First-principles data

With PBEsol on HSE06 geometries, we obtain for Si on Hf's site next to Sn on Hf's site in monoclinic HfO2 (P21/c) (charge -1, spin 1/2, about C1 symmetry, nucleus: Hf with 7 O at 2.05 to 2.26 Å, 4.02 Å from the atom with the most spin) (remark: this charge is never the stable one; the isotropic part lacks core polarization) an isotropic component of the ¹⁷⁷Hf hyperfine tensor of 11.7 MHz and a ¹⁷⁷Hf anisotropic hyperfine parameter b (A∥ = a + 2b) of 1.28 MHz.

Calculations on a Sr atom occupying a Hf lattice site neighboring a W atom occupying a Hf lattice site in HZO (HfZrO4) (Pc, No. 7) (polar orthorhombic phase, Hf and Zr in alternate (001) planes, charge -2, spin 1, about C1 symmetry, nucleus: Hf with 7 O at 2.04 to 2.24 Å, 3.47 Å from the atom with the most spin) with r2SCAN on HSE06 geometries (remark: hardly checked against measurements for such a metal; the isotropic part lacks core polarization) yield an isotropic component of the ¹⁷⁷Hf hyperfine tensor of 7.17 MHz and a ¹⁷⁷Hf anisotropic hyperfine parameter b (A∥ = a + 2b) of 0.28 MHz.